First-principles data

According to r²SCAN+rVV10, Nd2Rb3TbTe6 (C2/m) has an electron mass (along b) of 0.43 m_e, an electron mass (along a) of 0.43 m_e and an electron mass (normal to the ab plane) of 0.72 m_e.
At the r²SCAN+rVV10 level, InTe2 (Cmcm) shows a mean Bader basin volume (In) of 20.5 Å³ and a mean Bader basin volume (Te) of 35.9 Å³.
According to r2SCAN meta-GGA, Ni2CoSe2 (Ibam) has a field gradient Vzz (Ni) of -2.52 ×10²¹ V/m², a field gradient's asymmetry (Ni) of 0.81, a quadrupole coupling size (Ni) of 9.87 MHz, a highest NQR line (Ni) of 5.44 MHz, a field gradient Vzz (Co) of 2.06 ×10²¹ V/m² and a field gradient's asymmetry (Co) of 0.20.
According to r²SCAN shifted to the HSE06 gap, KMoO5Sb (P2_1/c) has a refractive index at long wavelengths of 1.93, an electronic permittivity of 3.72, a refractive index at 589 nm of 1.98, a birefringence at long wavelengths of 0.027, a birefringence at 589 nm of 0.030 and a Abbe number of 23.
At the r2SCAN meta-GGA level, Eu3Ga2P4 (C2/c) shows an absorption of a small sphere in water (400 to 700 nm) of 5.6 μm²/μm³ and an absorption of a small sphere in water (700 to 1350 nm) of 4.2 μm²/μm³.
At the r2SCAN meta-GGA level, Pt2Ti2Y (I4/mmm) shows a states at Fermi level with spin-orbit coupling of 0.77 per eV per atom and a cohesive energy with spin-orbit coupling of 5.71 eV/atom.
According to r2SCAN meta-GGA, Ag3Ca3Zn2 (Cmcm) has a permittivity at 633 nm (ε1) of -13 and a permittivity at 633 nm (ε2) of 12.
At the r2SCAN meta-GGA level, CuF4K (P2_1/c) shows a mean Bader basin volume (K) of 18.9 Å³, a mean Bader basin volume (Cu) of 7.9 Å³ and a mean Bader basin volume (F) of 14.8 Å³.